First-principles data

[r2SCAN+rVV10] (210)-oriented thallium dodecahydro-closo-dodecaborate surface (#202): surface formation energy = 0.21 J/m^2